Calculations on Ni4Pt3Fe2Mn3 (Pm) with DFT-r2SCAN (remark: not the ground state; doubtful: it includes the strain energy of another functional's geometry) yield a mixing enthalpy with respect to Pm Fe5Pt3Ni4 and Pm Mn5Pt3Ni4 of 39.15 meV/atom.